First-principles data

With DFT-r2SCAN, we obtain for cubic perovskite LaCuO3 (started as P4/mmm) an energy of formation of -2.28 eV per atom. With DFT (LDA), we obtain for trigonal In3Al3PAs5 (P3m1) an elastic constant C13 of 38.46 GPa, an elastic constant C33 of 132.5 GPa, an elastic constant C44 of 29.72 GPa, a Poisson's ratio (Hill average) of 0.287, a Vickers hardness (empirical estimate) of 5.164 GPa and a longitudinal speed of sound in a polycrystal of 4.931 km/s. With MACE-MPA-0 (machine-learned potential), we obtain for tetragonal Mn2Al2PbSn (P4mm) a lowest optical phonon at the zone centre (negative if imaginary) of 75.61 cm⁻¹. With DFT-PBEsol, we obtain for chalcopyrite CuInSe2 (+2% biaxial strain in the (001) plane) an energy relative to the unstrained cell of 3.460 meV/atom and a mean in-plane stress, positive in tension of 1.183 GPa.